Calculated properties

K2InH5 in P4/mmm
functional: PBEsol
bulk modulus: 18 GPa

Gd5Pb3C in P-6c2
functional: PBE+U
volume: 27.3 Å³/atom